## BaSrCrO4 (Pna2_1)
PBE+U results
max. atomic spin moment m_s: 1.960 μ_B

## LuTaO4 (Cmmm)
HSE results
calculated direct gap E_g,dir: 4.245 eV

## W4S3Se5 (P3m1), +0.75% uniaxial strain along [0001]
MACE-MPA-0+D3(BJ) (machine-learned potential) results
cell volume per atom: 19.6 Å³/atom

## rock salt YAs (Fm-3m), at 1.5 GPa
PET-OMAD-S (machine-learned potential) results
remark: without LO-TO splitting
highest optical phonon frequency at Γ: 187 cm⁻¹